First-principles data

compound; symmetry; system; theory; remark; result
Si(110) surface with all other sites capped by H; -; "band of the bend of SiH bonded to Si (mixed with the bend of SiH bonded to three Si; one mode per cell) at the reacting site after the step SiH2Cl* → SiH* + HCl(g) (at two bonded surface atoms (Si-SiH2Cl and Si-H)), cell area 1.3 nm²"; r²SCAN+rVV10; the product may have lower forms; "ν̃_harm 627 cm⁻¹; ω_harm (D in place of H) 465 cm⁻¹"
amorphous InGaZnO_x (In/Ga/Zn molar ratio 5/1/3); -; hydroxyl's O at an O vacancy holding two H (charge +2); r²SCAN ΔSCF; "a learned potential made the glass; without the cell's charged background, about 0.2 eV higher per unit of positive charge; some sites include a lasting rearrangement of the glass"; "ΔEB(O 1s) relative to the O average in the defect-free film (mean of 4 sites) 1.42 eV; ΔBE(O 1s) relative to the O mean in the defect-free film (min of 4 sites) 0.97 eV; O 1s BE shift vs. the defect-free film's O mean (highest of 4 sites) 1.66 eV"
lone strontium atom on a free-standing one-layer 1T-SnS2 membrane with two S vacancies, one in each face and as near each other as possible; -; -; RPBE on r²SCAN+rVV10 geometries; the same calculation in r2SCAN+rVV10 missed its lab check; "E_ads at the most favorable site, referenced to the isolated atom, positive for binding 4.22 eV; lowest-energy-site energy with respect to an adatom on the pristine monolayer -1.12 eV"
titanium silicide TiSi2; Cmcm; randomly distributed substitutional Ti on Si sites, concentration 5% on the silicon sublattice, 3.0 per 100 sites overall, frozen ions, orientationally averaged; LDA + Kubo-Greenwood on PBEsol geometries; not checked against measurements; "ρ_res 121 μΩ·cm; specific residual resistivity of the defects ρ0/c 40 μΩ cm per % of sites"
MoOCl4 adsorbed on bare α-MoO3(010); -; coverage 0.77 per nm², intact; rev-vdW-DF2//r²SCAN+rVV10; not checked against measurements; Ead (negative values indicate attraction to the surface) -0.58 eV
W (110), bare; -; "tricarbonyl(cycloheptatriene)molybdenum adsorbed on a full inhibitor layer of acetylacetone (enol) (bound by Hacac → C5H7O2* + ½ H2; 2.7 per nm²), 1.48 nm² supercell"; transition-state theory on rev-vdW-DF2//r²SCAN+rVV10; "not checked against measurements; with estimated vibrations"; log10(k_des/s⁻¹) for molecular desorption at 150 °C 12.9
gaseous MoMe(CO)3⁻; -; anion of: tricarbonyl(methyl)molybdenum; ωB97M-V//ωB97X-D3(BJ); -; ground state multiplicity M 1
gaseous Bi(OMe)3; -; name: trimethoxobismuth; binary-encounter-Bethe (BEB) theory on Hartree-Fock orbitals with an ωB97M-V threshold; not checked against measurements; "maximum total electron ionization cross section σ_max 16.7 Å²; electron kinetic energy at the ionisation cross-section peak (E_peak) 82 eV"